DFT results

Formula  System  Method  Bader charge of the reacting Ru atom at the transition state [e]  Bader charge of the reacting O atom at the transition state [e]  Bader charge of the reacting Hf atom at the transition state [e]  Bader charge of the reacting Cl atom at the transition state [e]
bare Ru(0001)  reaction [C2H3O2]* + HfCl4 → Cl* + [C2H3O2]HfCl3* at a full inhibitor layer of acetic acid (bound by AcOH → C2H3O2* + ½ H2; 7.6 per nm²), less one molecule per cell,, 1.57 nm² cell  r²SCAN+rVV10  0.10  -1.24  2.51  -0.62